First-principles data

| compound | space group | case | lab value | method | remark | energy of formation [eV/atom] |
|---|---|---|---|---|---|---|
| CuIrCa₄ | C2/c | - | - | DFT-PBEsol | - | -0.2 |
| TiCr2O6 | P-31m | - | - | DFT-PBEsol | - | -2.3 |
| Ca2Ag7AuP4 | Pm | - | - | DFT-PBEsol | - | -0.3 |
| SrHSBr | P6₃mc | - | - | PET-OMAD-S (machine-learned potential) | - | -1.4 |
| Ga₂NiRhLa | P4/nmm | - | - | r2SCAN+rVV10 | - | -0.7 |
| InGa5Sb3As3 | Pmm2 | - | - | PET-MAD-S 1.6 (machine-learned potential) | - | -0.3 |
| Ga₃In₃SeTe₅ | Cm | - | - | r2SCAN+D4 | - | -0.5 |
| AgNi2GaF8 | Cmmm | - | - | WC | doubtful: it includes the strain energy of another functional's geometry | -1.8 |
| SnLiRbBr₃Cl₃ | P1 | - | - | DFT-PBEsol | - | -1.4 |
| cobalt ditelluride | C2/m | - | CoTe2 (Pnnm): formation enthalpy -19.5 kcal/mol (measured at 603-723 K, corrected to 298 K with estimated heat capacity change, emf cell) | DFT-HSE06 | doubtful: it includes the strain energy of another functional's geometry | -0.2 |
| CuAuSn | F-43m | - | - | DFT-PBEsol | - | -0.1 |
| Tl₅ScS₄ | C2/m | - | - | DFT (LDA) | doubtful: it includes the strain energy of another functional's geometry | -0.8 |
| silicon monotelluride | P-3m1 | 2D sheet, 1 layer | - | DFT-HSE06 | doubtful: it includes the strain energy of another functional's geometry | 0.0 |
| Sc6Ru4Ir | Imm2 | - | - | r2SCAN+SOC | - | -0.6 |
| Zr₅C₄N | Immm | - | - | PET-OMat-S (machine-learned potential) | - | -1.1 |
| ScY₃Te₈ | C2 | - | - | DFT (LDA) | doubtful: it includes the strain energy of another functional's geometry | -1.2 |